Simulation summary

r2SCAN run on ZnTe (#216), under uniaxial tension along [111], all other stress components relaxed finished: shortest Zn–Te bond length at peak stress among bonds present in the unstrained crystal = 2.66 angstrom, largest separation of initially neighbouring zinc and tellurium atoms at the highest stress reached = 2.99 angstrom